Compound, System, Method, Remark, Result
interstitial Ag near the interface of amorphous HfO2 on amorphous InGaZn4O7, "3.7 Å into the amorphous InGaZn4O7 from interface 2, bonded to 4 O at charge +5, bonded to 3 O + 3 Zn at charge +1", HISS, one site in one model; includes a wider rearrangement of the stack; involves a charge at which the stack's own anions bond to each other; the defect moves or rebonds away from this site; not converged with the cell's size; its depth differs with its charge, transition level above valence band of amorphous InGaZn4O7 (+5/+3) 1.18 eV
interstitial Ga near the interface of amorphous Al2O3 on amorphous InGaZn4O7, "1.0 Å into the amorphous InGaZn4O7 from interface 1, bonded to 5 O at charge +3, bonded to 3 O + 1 Zn at charge +1", HISS, one site in one model; one charge is only metastable; includes a wider rearrangement of the stack; the defect moves or rebonds away from this site; the same calculation in HSE06 missed its lab check, transition level above valence band of amorphous InGaZn4O7 (+3/+2) 4.37 eV; transition level above valence band of amorphous InGaZn4O7 (+3/+1) 3.45 eV